When InP₂N₃ (#191) is calculated with DFT-LDA, the density of states within about 0.4 eV of the Fermi level is 0.214 states/eV per atom.